Computed values

antipolar orthorhombic (Pbca) Hf<sub>0.5</sub>Zr<sub>0.5</sub>O<sub>2</sub> co-doped with 6.25 cat.% Sr and 12.5 cat.% Ta, unstressed, disorder represented by a single Hf<sub>13</sub>Zr<sub>13</sub>Ta<sub>4</sub>Sr<sub>2</sub>O<sub>64</sub> quasirandom cell; r²SCAN+rVV10; effective coordination number (ECN) of Sr: 6.8; d<sub>mean</sub>(Sr), bond length: 2.391 angstrom; effective coordination number (ECN) of O: 3.3; d<sub>mean</sub>(O), bond length: 2.127 angstrom